Computed values

An N atom (in C4H12N2Sb; bonded to 2 C and Sb; one of 2 alike) of the adsorbed product of the step Si-H* + Sb(NMe2)3 → Si-Sb(NMe2)2* + HNMe2 on 2×1-reconstructed Si(100) slab with both atoms of every dimer singly H-terminated (coverage 0.85 per nm²) was studied in r2SCAN ΔSCF on r2SCAN+rVV10 geometries (remark: not checked against measurements; the product may have lower forms), where its initial-state part of the N 1s shift (relative to N bonded to 2 C and Sb in gaseous Sb(NMe2)3) equals 0.46 eV.

Within HSE06 (relaxed in HSE06) + transition-state theory with r2SCAN prefactors, interstitial H in amorphous Sn-Zn oxide (Sn:Zn = 1:1) (155-atom sample no. 6) (remark: a learned potential made the glass; the activation energy is too high, to judge by measurements on In-Ga-Zn oxides) is found to have an activation energy of the defect's diffusivity (charge +1, 100 to 400 °C) of 1.13 eV and a log10 of the diffusivity's Arrhenius prefactor in cm²/s (charge +1, 100 to 400 °C) of -1.2.